Simulation summary

| Compound | Space group | System | Theory | Result |
|---|---|---|---|---|
| Sc2Zr3N4(10-12) surface | P-3m1, no. 164 | - | PBEsol | surface energy 1.77 J/m2 |
| Ca2LuNbO6 | P21/c, no. 14 | - | r2SCAN | density 5.77 g/cm³; energy above competing phases -5 meV/atom; cohesive energy 6.60 eV/atom |
| BaNiSi | P21/c, no. 14 | - | r2SCAN | shear modulus 23 GPa; Young's modulus 58 GPa |
| Ba8Au5 | C2/m, no. 12 | - | r2SCAN | bulk modulus 18 GPa |
| Ir5Pt | P4/mmm | (203) surface | r2SCAN | surface energy 2.62 J/m2 |
| BaMg2O3(01-12) surface | P-3m1, no. 164 | - | r2SCAN | ionization energy 3.43 eV |
| ZrCO4 | I41/amd | no spin | r2SCAN | density 4.92 g/cm³; cohesive energy 6.55 eV/atom |
| Fe53Rh | R32, no. 155 | - | r2SCAN | largest atomic moment 2.99 μB; magnetisation 2.60 T; size of the spin polarisation at Fermi level 68 %; lead of parallel spins over the best other order 40 meV per magnetic atom |
| AgZnGaSe3 | Cm | (112) surface | r2SCAN+rVV10 | surface energy 0.50 J/m2 |
| LaAg2Zn3 | P6/mmm, no. 191 | - | r2SCAN | formation energy -0.29 eV/atom |
| orthorhombic BaNi2P4 | - | - | r2SCAN | volume 17.5 Å³/atom |
| FeCo4Ga5 | P4/mmm, no. 123 | - | r2SCAN | net magnetic moment 0.00 μB/atom |
| MgAl2S4 | Imma | (101) surface | r2SCAN | surface energy 0.48 J/m2 |
| Sc6In2N | Fm-3m | - | PBEsol | formation energy -0.81 eV/atom |
| Hf5ZrC4 | C2/m | (100) surface | r2SCAN | surface energy 1.69 J/m2 |
| Mg2Ni4C | Fd-3m, no. 227 | - | r2SCAN | density 6.22 g/cm³; energy above competing phases 334 meV/atom; cohesive energy 4.06 eV/atom; states at Fermi level 0.70 per eV per atom |
| Sc2Ni6Si | C2/m | elements: metals | r2SCAN | energy of the cheapest swap of two unlike atoms 0.28 eV |
| Ba3O2Br | P21/m, no. 11 | - | r2SCAN | density 4.27 g/cm³; energy above competing phases 33 meV/atom; cohesive energy 4.68 eV/atom; states at Fermi level 0.21 per eV per atom |
| Ti2Au | I4/mmm | - | r2SCAN | shear modulus 59 GPa; Young's modulus 157 GPa |
| FeCo3Ga2 | P4/mmm | - | r2SCAN | net magnetic moment 0.87 μB/atom |
| YIrSi | Pnma, no. 62 | - | r2SCAN | shear modulus 81 GPa; Young's modulus 205 GPa |
| orthorhombic Zr3N4 | - | In_Zr | the study of a defect (r2SCAN, against HSE06's band edges) | defect's formation energy in mid-gap, under the growth that favours it 2.28 eV |
| SrLaMgRuO6 | Pc, no. 7 | - | r2SCAN, at 300 K with vibrations | volume at 300 K with vibrations by r2SCAN 12.39 Å³ per atom |
| inverse spinel MgGa2O4 | Imma, no. 74 | He_i | r2SCAN | change of the cell's net moment with one He atom added 0.00 μB |
| HfPt4 | P4/mmm, no. 123 | - | r2SCAN | density 20.03 g/cm³; energy above competing phases 16 meV/atom; cohesive energy 6.74 eV/atom; states at Fermi level 0.48 per eV per atom |
| Co5Si(102) surface | Pmmn, no. 59 | - | RPBE | adsorption energy of O by RPBE 0.054 eV |
| Cs4CaI6 | R-3c, no. 167 | - | r2SCAN+rVV10 | shear modulus 7 GPa; Young's modulus 18 GPa |
| Sc4V23CuGe24(010) surface | C2, no. 5 | - | r2SCAN | surface energy 1.67 J/m2 |
| InGa31O48 | P1, no. 1 | - | r2SCANh | volume 9.4 Å³/atom |
| TmZr5(30-31) surface | P-62m, no. 189 | - | r2SCAN | surface energy 1.72 J/m2 |
| CeCoAl | C2/m, no. 12 | neutral V_Co | r2SCAN | change of the net moment by a vacancy 1.39 μB |
| Ba8Sr8HfTi15O48(112) surface | I4mm, no. 107 | - | r2SCAN | surface energy 1.46 J/m2 |